DFT results

crystal	symmetry	theory	mean electron mass [m_e]
Li2BeSiTe4	I-4	DFT (r2SCAN)	0.66